Compound  System  Functional  Remark  Result
Sn at the Σ13 (31-40)[0001] symmetric tilt grain boundary in hcp Ru  substituting for Ru 2.5 Å from the boundary plane, one solute atom per 0.83 nm²  r²SCAN  this method missed its lab check  energy of the segregated solute minus that of the solute on a substitutional site in bulk Ru -0.55 eV
Al at the coincidence interface of Ru(0001) with Si-terminated 3C-SiC(111)  one solute atom per 0.76 nm², matched at 4:3 surface cells, rotated by 30°, SiC strained by 1.4% and 1.4%  RPBE  not checked against measurements; an idealized interface, with no sites tried inside the SiC  minimum segregation energy over all sites, relative to a substitutional site in bulk Ru (negative if bound) -0.57 eV
interfacial Zn at coincident Ru(0001)/TaN(0001) (WC type, N-terminated)  one solute atom per 1.01 nm², with TaN strained 2.2% and 2.2% to fit a 16:13 surface-cell match at 13.9° rotation  GGA-PBEsol  not checked against measurements; an idealized interface, with no sites tried inside the TaN  minimum segregation energy over all sites, relative to a substitutional site in bulk Ru (negative if bound) -0.98 eV
Pd at the Ru(0001)/β-Si3N4(0001) coincidence interface  one solute atom per 1.58 nm², with Si3N4 strained 2.6% and 2.6% to fit a 25:3 surface-cell match at 30° rotation  RPBE  not checked against measurements; an idealized interface, with no sites tried inside the Si3N4  minimum segregation energy over all sites, relative to a substitutional site in bulk Ru (negative if bound) -0.83 eV